{"formula": "aqueous cleavage of the Si-N bond of Si(NH2)2-NH in the ring Si(NH2)2NH(SiH2NH)2 (a cluster model of silicon nitride) by HF with H3O⁺", "case": "explicit solvation by 3 extra waters, 1 molar etchant in preassociated form, associative channel, distinct from the lowest channel identified", "xc": "ωB97M-V/C-PCM//B3LYP-D4", "remark": "this method missed its lab check; ωB97M-V's Si-N barriers are far below those from measured etch rates", "Gibbs energy barrier at 25 °C (largest rise from the reactants or any minimum reached first) [kJ/mol]": 43.7}
{"formula": "GaAs", "sg": "F-43m", "case": "O on As's site at the As core of the 30° Shockley partial, Burgers vector 1/6⟨112⟩, line along ⟨110⟩, glide plane (111), core structure: glide set, with its core atoms paired along the line, one defect per 16.0 Å of line", "xc": "DFT-r2SCAN", "remark": "this method missed its lab check in Si; includes the potential of a charged line, which depends on the cell", "binding energy to the dislocation (positive if they attract, Fermi level at mid-gap, charge -1 at the core and +1 in the bulk) [eV]": 1.77, "binding energy to the dislocation (positive if they attract, charge -1) [eV]": 2.24}
{"formula": "gaseous AsClBr2", "case": "name: dibromochloroarsine", "xc": "CCSD(T)//ωB97X-D3(BJ)", "remark": "not checked against measurements", "adiabatic ionization energy [eV]": 9.93, "vertical electron affinity [eV]": 0.44, "adiabatic electron affinity [eV]": 1.95, "anion vertical detachment energy [eV]": 3.87}
{"formula": "amorphous InGaZnO4 quenched at 3 K/ps", "case": "O atom (bonded to 1 In, 1 Ga and 1 Zn; to 2 In, 1 Ga and 1 Zn without the defect; 3.13 Å from the defect) at an O vacancy (charge +2; the missing O was bonded to 1 Ga and 2 Zn; nearest metals Ga at 2.0 Å, Zn at 2.1 Å, Zn at 2.7 Å, Ga at 3.1 Å and Ga at 3.1 Å)", "xc": "HSE06 on r2SCAN geometries", "remark": "such values missed their lab check; a learned potential made the glass; the structure isn't a minimum in HSE06; includes a lasting rearrangement of the glass", "quadrupole coupling C_Q of ¹⁷O [MHz]": -4.24}
{"formula": "the gas-phase dissociative electron attachment e⁻ + MoHF4 → MoHF3⁻ + F", "xc": "ωB97M-V//ωB97X-D3(BJ)", "remark": "not checked against measurements", "thermochemical threshold energy at 0 K [eV]": 2.30}
{"formula": "dissociative attachment process e + RuH2 → H⁻ + RuH in the gas phase", "xc": "CCSD(T)//ωB97X-D3(BJ)", "remark": "not checked against measurements", "thermochemical threshold energy at 0 K [eV]": 1.90}
{"formula": "amorphous multicomponent oxide with In, Ga and Zn cations in a mole ratio of 1:3:2", "case": "Zn atom (neighbours O at 1.92, 1.95, 1.98 and 2.01 Å; nearest metal Ga at 3.01 Å; 3.26 Å from the defect) at an O vacancy (charge +2; the missing O was bonded to 1 In, 1 Ga and 1 Zn; nearest metals Zn at 2.4 Å, In at 2.5 Å, Ga at 2.8 Å, Zn at 3.1 Å and Zn at 3.3 Å)", "xc": "DFT-r2SCAN", "remark": "not checked against measurements; a learned potential made the glass; without the cell's charged background, about 0.2 eV higher per unit of positive charge; with the core hole its sign may differ", "initial-state Zn 1s binding-energy shift (relative to its element's mean in the defect-free film) [eV]": -0.49, "initial-state Zn 1s binding-energy shift (relative to the same atom without the defect) [eV]": -0.38}
{"formula": "the aqueous equilibrium [Sn(C2H3N3)(H2O)3]²⁺ ⇌ [Sn(C2H3N3)(OH)(H2O)2]⁺ + H⁺", "case": "ligand, in any protonation state: 1,2,4-triazole", "xc": "r2SCAN-D4/SMD//B3LYP-D4 with 12 explicit outer waters", "remark": "the same calculation in ωB97M-V/SMD missed its lab check; the method's mean absolute error on like measurements is 2.6 log units", "pKa at 25 °C": 0.6}
{"formula": "amorphous multicomponent oxide with In, Ga and Zn cations in a mole ratio of 3:1:1", "case": "O atom (neighbours Zn at 1.95 Å (which has 4 O), In at 2.14 Å (5 O), In at 2.17 Å (5 O), In at 2.33 Å (6 O); 2.84 Å from the defect) at an O vacancy (charge +1; the missing O was bonded to 3 In and 1 Zn; nearest metals In at 2.1 Å, In at 2.3 Å, Zn at 2.6 Å, In at 2.7 Å and Zn at 2.9 Å)", "xc": "DFT-r2SCAN", "remark": "not checked against measurements; a learned potential made the glass; it may ionize in a larger cell; this form is never the stable one in HSE06", "isotropic ¹⁷O hyperfine coupling [MHz]": -107, "principal ¹⁷O hyperfine value (smallest in size) [MHz]": -98.0, "principal ¹⁷O hyperfine value (middle in size) [MHz]": -99.0, "principal ¹⁷O hyperfine value (largest in size) [MHz]": -122}
{"formula": "polar orthorhombic HfO2 with Sn substituting for 18.8% of the cations", "case": "0 GPa, one Hf26Sn6O64 quasirandom supercell, lowest of the unconstrained ferroelectric switching paths found, 32 formula units", "xc": "DFT-r2SCAN", "remark": "not checked against measurements; the path passes a structure below both polar states; the saddle is unconfirmed; its saddle is one of uniform reversal", "switching barrier [meV per formula unit]": 7.3}
{"formula": "gas-phase ion-pair process e⁻ + Bi(NH2)2 → Bi(NH2)⁺ + NH2⁻ + e⁻", "xc": "B2GP-PLYP-D3(BJ)//ωB97X-D3(BJ)", "remark": "not checked against measurements", "thermochemical threshold energy at 0 K [eV]": 8.57}
{"formula": "V_O defect in amorphous Ga2O3", "case": "model 7 (180 atoms/cell), Fermi level at E_C, reservoir ½O2", "xc": "HISS", "remark": "a learned potential made the glass; not checked against measurements", "formation energy at the most stable site (charge +2) [eV]": 4.49}
{"formula": "amorphous Si3N4 with 4.3×10¹⁴ cm⁻² NH2 and 4.3×10¹⁴ cm⁻² NH", "case": "reaction [C2H3O2]* + MoO2Br2 → Br* + [C2H3O2]MoO2Br at a full inhibitor layer of acetic acid (bound by AcOH + NH2* → C2H3O2* + NH3; 4.3 per nm²), at a gas pressure of 10 Pa, in a 1.16 nm² simulation cell", "xc": "transition-state theory on HSE06-D3(BJ)//r2SCAN+rVV10", "remark": "not checked against measurements; from a constrained structure, not a true saddle; its edge-sharing tetrahedra may be unusually reactive; one patch of a glass that a learned potential made; the separated products may be too high; the slab has a lower form; with estimated vibrations", "log10 of the net rate per site in s⁻¹, ignoring competing reactions (250 °C)": -13.5, "log10 of the net rate per site in s⁻¹, ignoring competing reactions (400 °C)": -10.6, "log10 of the net rate per site in s⁻¹, ignoring competing reactions (550 °C)": -8.8}
{"formula": "gaseous TiF4(PH3)", "case": "name: tetrafluoro(phosphine)titanium", "xc": "ωB97M-V//ωB97X-D3(BJ)", "change in the cation's energy on relaxing from the neutral's geometry (the cation is in loosely held pieces) [eV]": -1.70, "change in the anion's energy on relaxing from the neutral's geometry (the anion is in loosely held pieces) [eV]": -1.05}
{"formula": "monoclinic zirconium dioxide", "sg": "#14", "case": "point defect C_O, charge +1, spin 1/2, on the O site with 3 Zr at a mean 2.09 Å, about C1 symmetry, nucleus: Zr with 6 O at 2.08 to 2.26 Å and 1 C at 2.29 Å, 2.29 Å from the atom with the most spin", "xc": "DFT-HSE06", "remark": "this charge is never the stable one; the isotropic part is numerically unsure by about 3 MHz; the isotropic part lacks core polarization", "principal ⁹¹Zr hyperfine value (smallest in size) [MHz]": -5.49, "principal ⁹¹Zr hyperfine value (middle in size) [MHz]": -6.83, "principal ⁹¹Zr hyperfine value (largest in size) [MHz]": -11.5}
{"formula": "amorphous Al2O3 with 7.2 OH per nm²", "case": "reaction O-H* + Mo(NtBu)2(NMe2)2 → O-Mo(NtBu)2(NMe2)* + HNMe2 (Mo(NtBu)2(NMe2)2 = bis(tert-butylimido)bis(dimethylamido)molybdenum) at a full inhibitor layer of ethanol (bound by EtOH + OH* → C2H5O* + H2O; 5.4 per nm²), less one molecule per cell,, 1.11 nm² cell, gas at 10 Pa", "xc": "transition-state theory on HSE06-D3(BJ)//r2SCAN+rVV10", "remark": "not checked against measurements; crowded by its periodic images; from a constrained structure, not a true saddle; one patch of a glass that a learned potential made; the slab has a lower form; the top may be a constrained point on the way into the layer; with estimated vibrations", "log10 of the rate constant of the reaction from the adsorbed state in s⁻¹ (250 °C)": -15.1}
{"formula": "brookite-type TiO2 in which germanium replaces 2 of the titanium atoms in 8 formula units", "case": "one special quasirandom structure, stress-free", "xc": "DFT (LDA)", "remark": "the same calculation in r2SCAN+rVV10 missed its lab check; these methods wrongly put other TiO2 phases below rutile; the brookite cell's phonons weren't tested", "energy relative to the rutile phase [meV per formula unit]": -9.7}
{"formula": "Si(100)-2×1 surface saturated with H–Si–Si–OH dimers, all oriented the same way within a row", "case": "F atom (in C4F5; bonded to C; F-C 1.36 Å) of reacted hexafluorobutadiene (split into C4F5 (on Si) and F (on Si)), surface coverage 0.85 nm⁻²", "xc": "r2SCAN+rVV10", "remark": "other products may be lower", "height above the adsorbate-free surface's top heavy atom [Å]": 0.8}
{"formula": "(100) HfF4", "case": "reaction Hf(SCH3)* + F* + CH3SH(g) → Hf(SCH3)2* + HF(g) at a top Hf atom (originally bonded to 6 F), 1.52 nm² surface cell", "xc": "RPBE//r2SCAN+rVV10", "remark": "not checked against measurements; a state may be metastable", "reaction energy of the ligand's uptake [eV]": 1.12}
{"formula": "CHC adsorbed on the Ir(111) surface precovered with 4.8 × 10^14 CH3C/cm²", "case": "surface cell area 1.03 nm²", "xc": "optB88-vdW//rev-vdW-DF2", "remark": "the same calculation in rev-vdW-DF2 missed its lab check on clean surfaces", "formation energy (against CH4(g) and H2(g)) [eV]": 3.11, "change in adsorption energy from the clean surface (positive if weaker) [eV]": 0.49}
{"formula": "rs-AlN with 16.7 cation% Zn and 16.7 cation% Hf", "case": "zero pressure, one Al32Zn8Hf8N48 SQS", "xc": "r2SCAN+rVV10", "effective coordination number of N": 5.7, "mean bond length of N [Å]": 2.083}
{"formula": "IO⁺ + H + 2e⁻ channel in electron ionization of gaseous HOI", "xc": "CCSD(T)//ωB97X-D3(BJ)", "remark": "not checked against measurements", "thermochemical threshold energy at 0 K [eV]": 13.81}
{"formula": "additional Bi atom in carbon-doped oxide (SiCOH) with one methyl per Si atom", "case": "E_F = E_g/2 above the VBM", "xc": "PBEsol on r2SCAN geometries", "remark": "not checked against measurements; the glass is a bond-switching model", "most stable charge state [e]": 0.00}
{"formula": "splitting of a free CuFCl molecule into neutral CuCl and F fragments", "xc": "CCSD(T)//ωB97X-D3(BJ)", "remark": "not checked against measurements", "bond dissociation energy at 0 K [eV]": 3.35}
{"formula": "amorphous porous organosilicate (SiCOH) with a 2:3 molar ratio of methyl groups to silicon (Si27C18O45H54 structural model)", "case": "one H2O molecule, at the top of the barrier in one periodic cell's bottleneck, closest contact 1.98 Å between H of the gas and O of the glass, opening centred 2.07 Å from the nearest atom of the undisturbed structure", "xc": "r2SCAN+rVV10", "remark": "the glass is a bond-switching model", "Bader charge of the molecule [e]": -0.03, "longest bond length in the molecule [Å]": 0.969, "largest displacement of an atom of the glass [Å]": 0.58, "strain energy of the glass [eV]": 0.09}
{"formula": "the reaction W(C2H5)F* → W(C2H5)* + F* on W(110)", "xc": "rev-vdW-DF2", "remark": "this method missed its lab check", "activation barrier from the adsorbed reactant [eV]": 1.08}
{"formula": "amorphous TiO2 network", "case": "one H2 molecule, bottleneck geometry for a single cell: centre to nearest atom of the empty glass 1.11 Å, ring composition 5 Ti and 5 O, shortest guest–glass separation H···O 1.98 Å", "xc": "rev-vdW-DF2 on r2SCAN+rVV10 geometries", "remark": "not checked against measurements; a learned potential made the glass; for the intact gas, which may also react with the glass", "barrier to permeation (highest point of the easiest path through the glass, relative to the free gas) [eV]": 1.49, "barrier to diffusion (highest point of the easiest path through the glass, relative to the lowest site) [eV]": 1.25}
{"formula": "tetragonal P42/nmc ZrO2 with Al substituting 18.8% of the cation sites and charge-compensating vacancies on 4.69% of the O sites", "case": "zero pressure, one Zr26Al6O61 SQS", "xc": "r2SCAN+rVV10", "remark": "the tetragonal cell is distorted, and is tetragonal only on average", "volume per cation site [Å³]": 32.78}
{"formula": "amorphous HfO2 with 6.7 OH/nm²", "case": "reaction O-H* + HfCp(NMe2)3 → O-Hf(C5H5)(NMe2)2* + HNMe2 (HfCp(NMe2)3 = (cyclopentadienyl)tris(dimethylamido)hafnium) at a full inhibitor layer of isopropanol (bound by iPrOH + OH* → C3H7O* + H2O; 5.0 per nm²), less one molecule per cell,, at a gas pressure of 10 Pa, in a 1.19 nm² simulation cell", "xc": "transition-state theory on optB88-vdW//r2SCAN+rVV10", "remark": "not checked against measurements; from a constrained structure, not a true saddle; one patch of a glass that a learned potential made; the final products' energy is unknown; with estimated vibrations", "log10 of the net rate per site in s⁻¹, ignoring competing reactions (150 °C)": -47.6, "log10 of the net rate per site in s⁻¹, ignoring competing reactions (250 °C)": -39.9, "log10 of the net rate per site in s⁻¹, ignoring competing reactions (350 °C)": -34.6}
{"formula": "gaseous Mo(O)HCl2", "xc": "PBE0-D3(BJ)", "dipole moment [D]": 0.45, "HOMO energy [eV]": -7.47, "calculated HOMO-LUMO gap [eV]": 3.90, "zero-point energy [kJ/mol]": 32.9, "standard entropy at 298 K [J/(mol K)]": 342, "harmonic wavenumber of the strongest infrared band [cm-1]": 1086}
{"formula": "aqueous cleavage of the Si-Br bond of Si(SiH3)3-Br (a cluster model of silicon after a halogen's etch) by water (helped by NH4⁺)", "case": "with 3 extra explicit water molecules and 1 M etchant, via an associative route", "xc": "ωB97M-V/C-PCM//B3LYP-D4", "remark": "this method missed its lab check; the change with temperature is unreliable", "log10 of the Eyring rate per bond in s⁻¹ (80 °C, 1 mol/L of etchant)": 5.2}
{"formula": "Mg5Ga2", "sg": "Ibam", "case": "r2SCAN structure, axes c < a < b", "xc": "DFT-HSE06", "ballistic conductance per area (across the (111) plane) [×10¹⁵ S/m²]": 0.463}